HfNbS (space group P4/nmm) by r²SCAN+rVV10 => net magnetization 0.0 μB per atom
BaYPb (space group Pnma) by GGA-PBE => net magnetization 0.3 μB per atom